Calculated properties

C (Fd-3m), Cd on C's site, charge -2, no free-carrier scattering, 1e20 defects/cm³ by HSE06 (partly with r2SCAN force constants) + T-matrix and Boltzmann transport (remark: the same calculation in r2SCAN missed its lab check on dopants that give free carriers; from a small supercell, whose images affect the defect strongly) → mean phonon-defect scattering rate from the force-constant change alone (4 THz) 0.28 ns⁻¹, mean phonon-defect scattering rate from the force-constant change alone (6 THz) 1.5 ns⁻¹, mean phonon-defect scattering rate from the force-constant change alone (8 THz) 5.2 ns⁻¹, mean phonon-defect scattering rate from the force-constant change alone (12 THz) 63 ns⁻¹, mean phonon-defect scattering rate from the force-constant change alone (16 THz) 200 ns⁻¹, mean phonon-defect scattering rate from the force-constant change alone (24 THz) 110 ns⁻¹
amorphous SiO2 bearing 4.1 silicon-bound CH3 groups per square nanometer, surface Si atom (bonded to 3 O, and to F of the adsorbate; 1.6 Å below the adsorbate-free surface's top heavy atom) beside reacted NF3 (split into CH3F2N (with CH3 from the slab, with no bond to the surface) and F (on Si)), coverage 0.69 per nm² by PBEsol ΔSCF on r2SCAN+rVV10 geometries (remark: its lab check passed, but had no case like this; one small patch, and a learned potential made the glass; other products may be lower) → core-level Si 2p3/2 binding energy (from the vacuum level of the adsorbate-free surface, calibrated to one measured line) 108.27 eV, core-level Si 2p3/2 binding-energy shift (relative to the substrate's own line) 0.44 eV
NbCl5 + SiH3N(CH3)2 → Nb(N(CH3)2)Cl4 + SiH3Cl (ligand exchange, gas phase) by ωB97X-D3(BJ) → activation entropy at 298 K and 1 bar (from separated reactants, singlet path) -204.6 J/(mol K), zero-point contribution to the activation enthalpy (from separated reactants, singlet path) 9.6 kJ/mol
Si(100)-(2×1), with one F on each dimer atom, etch step (*Si)2(*SiF)GeF + F2(g) → (*Si)2GeF2 + *SiF2 (F2 breaking the Ge-Si dimer bond; Ge in place of the reacting Si atom), 1.18 nm² cell by ωB97M-V//r2SCAN+rVV10 (remark: not checked against measurements) → reaction energy (from the separated reactants to the product) -7.74 eV
the aqueous cleavage of the Si-Si bond of Si(OH)3-SiH3 (a cluster model of silicon) by water, 6 further explicit waters, in pure water, associative path by PBE0-D3(BJ)/SMD//B3LYP-D4 (remark: this method missed its lab check; the change with temperature is unreliable) → log10 of the Eyring rate per bond in s⁻¹ (80 °C, in pure water) -1.0, log10 of the Eyring rate per bond in s⁻¹ (160 °C, in pure water) -0.2
θ-CuGa2, r2SCAN structure by PBEsol → mean Fermi velocity 12.3 ×10⁵ m/s
(100) surface of Si0.5Ge0.5 in the 2×1 reconstruction with one H at each end of every dimer, etch step (*GeH)(*Si)2SiH + HCl(g) → (*GeH)(*Si)SiHCl + *SiH (HCl breaking the Si-Si back bond), at the Si that starts bonded to H at 1.49, Si at 2.35, Si at 2.36 and Ge at 2.46 Å, whose 2.36 Å bond breaks, 1.22 nm² cell by r2SCAN+rVV10 (remark: its k-points omit Γ, so the gap may be too wide; one random arrangement of the alloy) → highest occupied level of the slab (before the step, relative to vacuum) -5.06 eV, lowest unoccupied level of the slab (before the step, relative to vacuum) -3.38 eV
cubic Ag (Fm-3m), substitutional Si on the Ag site at the 1/2⟨110⟩ edge dislocation, Burgers vector 1/2⟨110⟩, line along ⟨112⟩, glide plane (111), one defect per 9.9 Å of line by PBEsol → distance from Si to its nearest atom (in the bulk) 2.83 Å, Löwdin charge of Si (in the bulk) -0.97 e
clean Ru(0001) vs. amorphous SiO2 with 4.1 OH/nm², initial uptake of tetrakis(dimethylamido)titanium after the inhibitor bis(dimethylamino)dimethylsilane (100 Pa; a layer with a one-molecule gap in each cell wherever it stays), precursor at 10 Pa by transition-state theory on rev-vdW-DF2//r2SCAN+rVV10 (no better than guessing on published processes) (remark: this method missed its lab check on sticking probabilities; first steps on ideal surfaces, not a film's selectivity; one patch of a glass that a learned potential made; the slab has a lower form; this approach missed its lab check on selectivity; uptake on Ru(0001) may be too high; uptake on SiO2 may be too high) → log10 of the uptake rate on Ru(0001) over that on SiO2 (150 °C) -3.7, log10 of the uptake rate on Ru(0001) over that on SiO2 (250 °C) -3.8
hydroxylated m-ZrO2(-111) slab carrying 4.5 bridging OH per nm², butylphosphonic acid adsorbed, 1.33 nm² cell by transition-state theory on rev-vdW-DF2//r2SCAN+rVV10 (remark: not checked against measurements; includes a rearrangement of the surface) → Arrhenius activation energy of molecular desorption (250 °C) 2.21 eV, log10 of the rate constant of molecular desorption in s⁻¹ (150 °C) -5.9, log10 of the rate constant of molecular desorption in s⁻¹ (250 °C) -0.9, log10 of the rate constant of molecular desorption in s⁻¹ (350 °C) 2.5, log10 of the rate constant of molecular desorption in s⁻¹ (450 °C) 5.0
rutile SnO2, substitutional Al on the Sn site (AlSn) by DD-RSH-CAM (remark: the host's gap may be too wide; this method missed its lab check) → transition level above valence band (0/-1) 2.02 eV, transition level below conduction band (0/-1) 2.12 eV
orthorhombic ZrSi2 (Cmcm), (111) facet, outer planes as cut: Si2/Si/Zr/Zr at depths of 0.0/0.8/0.9/1.7 Å, axes: 3.7 × 14.8 × 3.7 Å by rev-vdW-DF2 (remark: not checked against measurements) → work function 4.64 eV; vs experimental value: ZrSi2 (Cmcm): work function = 3.8 eV (298 K)
dissociative electron capture by gaseous WF2 to give WF + F⁻ by CCSD(T)//ωB97X-D3(BJ) (remark: not checked against measurements; a ground state's spin is unsure) → thermochemical threshold energy at 0 K 3.05 eV
interstitial N at the coincidence interface of Si-terminated CoSi2(111) with bcc Ta(110), one solute atom per 1.22 nm², matched at 5:8 surface cells, rotated by 24.7°, Ta strained by 0.5% and -1.5% by r2SCAN (remark: not checked against measurements; an idealized interface, with no sites tried inside the Ta) → segregation energy from an interstitial site in bulk CoSi2 (negative if bound) (most stable site) -3.83 eV
an isolated pair of neutral Li and V atoms, lowest electronic state found, positive if the V end is positive by scalar-relativistic r2SCAN → dipole moment (1.3 Å apart) -2.76 D, dipole moment (1.4 Å apart) -2.16 D, dipole moment (1.5 Å apart) -1.66 D, dipole moment (1.6 Å apart) -1.27 D, dipole moment (1.8 Å apart) -1.85 D, dipole moment (2 Å apart) -2.11 D
N in place of O at the 180° domain wall on (010) in polar orthorhombic (Pca21) Hf0.5Zr0.5O2, with the tetragonal pattern reversed and the polar layers in register, which is locally Pbca, cations ordered in planes that alternate along c, at +1% biaxial strain across the polar axis, charge -1, defect at (0.25, 0.75, 0.25) of the non-polar parent's cell, 3-fold O site, one defect per 53 Å² of wall, wall moving with oxygen crossing the cation plane by r2SCAN+rVV10 (remark: not checked against measurements) → barrier for the same area of wall without the defect 0.780 eV